Pt-Ag compound Pt₂Ag₅, (100) slab, ~9 Å slab cut parallel to {310} of the cubic parent structure, with Hg occupying the outermost Ag sites | v2-sregTM (remark: doubtful) | near-Fermi-level density of states (DOS, window half-width ≈ 0.2 eV) 0.425 states/eV per atom
Rh-Ni-Ga compound Rh₃NiGa₂ (P4/mmm, #123) | DFT (r2SCAN) | near-Fermi-level density of states (DOS, window half-width ≈ 0.2 eV) 0.464 states/eV per atom | degree of spin polarisation around E_F -60.07 % | largest single-site spin moment (m_max) 1.088 μ_B
MgSc₅Se₆ (magnesium scandium selenide) (C2/m, #12), (010) surface plane, 5.7 Å thick film | GAM | near-Fermi-level density of states (DOS, window half-width ≈ 0.2 eV) 0.717 states/eV per atom
U-Hg compound UHg₂ (P6/mmm, #191), (10-10) surface plane, 8.8 Å thick film | DFT (LDA) | near-Fermi-level density of states (DOS, window half-width ≈ 0.2 eV) 2.360 states/eV per atom | degree of spin polarisation around E_F 51.92 % | largest single-site spin moment (m_max) 2.500 μ_B
Ca2Pt2Pd2P3 (I-4m2) | BLYP | near-Fermi-level density of states (DOS, window half-width ≈ 0.2 eV) 0.409 states/eV per atom
YRhGa (Pnma), (010) surface, 4.3 Å film | SG4 (remark: doubtful) | near-Fermi-level density of states (DOS, window half-width ≈ 0.2 eV) 0.884 states/eV per atom
NiYSiN, (100) slab, ~7 Å thick, indexed on the ordered crystal's axes, outermost Ni replaced by Cu | DFT (LDA) | near-Fermi-level density of states (DOS, window half-width ≈ 0.2 eV) 0.502 states/eV per atom | largest single-site spin moment (m_max) 0.000 μ_B
Hf₂AlB₆ (hafnium aluminum boride), (10-10) slab, ~9 Å thick ({11-20} of the parent hexagonal lattice), outermost Hf replaced by Zr | HSEsol+SOC (remark: doubtful) | near-Fermi-level density of states (DOS, window half-width ≈ 0.2 eV) 0.267 states/eV per atom